First-principles data

## CH₃CH₂OH* → CH₂CH₂OH* + H* on Mo(110) precovered with 4.5 N(CH₃)₂/nm², 1.12 nm² surface supercell
harmonic transition-state theory on RPBE//rev-vdW-DF2 results
remark: the layer rearranges into a higher form than its reference, and a lower one may exist
log10 of the backward rate constant in s⁻¹ (300 °C, per site at unit coverages): 7.4
log10 of the reaction probability per collision from the gas (300 °C, if the layer doesn't block it): -17.7

## W in place of one Ti atom 2.2 Å below the TiN(100) surface
rev-vdW-DF2 results
distance from W to the nearest Ti: 2.89 Å

## α-cristobalite SiO₂(101) surface with 4.9 single silanol groups/nm², reaction O-W(NtBu)2(NMe2)* + H2O → O-W(NtBu)(NHtBu)(NMe2)(OH)* (addition across a double bond; following O-H* + W(NtBu)2(NMe2)2 → O-W(NtBu)2(NMe2)* + HNMe2; the grafted W is bonded to one O of the surface), 1.63 nm² surface cell
r2SCAN+rVV10 results
remark: not checked against measurements
activation barrier (from the adsorbed state): 0.40 eV
transition-state energy (relative to the separated reactants): -0.37 eV
reverse barrier: 0.48 eV

## hafnon (HfSiO₄), Zn(Hf) defect, charge -1, spin 1/2, about Cs symmetry, nucleus: O with 1 Si at 1.67 Å and 1 Hf at 2.16 Å, with the most spin
DD-PBE0 on HSE06 geometries results
remark: this charge is never the stable one
isotropic ¹⁷O hyperfine coupling a: -50.8 MHz
axial ¹⁷O hyperfine coupling b (A∥ = a + 2b): -118 MHz
quadrupole coupling eQVzz/h of ¹⁷O: -13.2 MHz
net spin on the atom (in its Voronoi cell): 0.758 electrons